Calculated properties

| Formula | System | Theory | Remark | Contact hyperfine parameter for O-17 [MHz] | Principal ¹⁷O HFCC (smallest in magnitude) [MHz] | ¹⁷O hyperfine tensor eigenvalue of second-largest magnitude [MHz] | Largest-magnitude ¹⁷O A-tensor principal component [MHz] |
|---|---|---|---|---|---|---|---|
| amorphous InGaZnO<sub>4</sub> (a-InGaZnO<sub>4</sub>) | O atom (neighbours Ga at 1.87 Å (which has 3 O), Zn at 1.98 Å (4 O), Zn at 2.01 Å (4 O), Zn at 2.11 Å (6 O); 2.68 Å from the defect) at an O vacancy (charge +1; the missing O was bonded to 1 In, 1 Ga and 1 Zn; nearest metals Ga at 1.7 Å, Zn at 2.1 Å, In at 2.2 Å, Zn at 2.8 Å and Zn at 3.0 Å) | LAK on r²SCAN geometries | not checked against measurements; a learned potential made the glass; this form is never the stable one in HSE06 | -35.6 | -25.8 | -25.9 | -55.2 |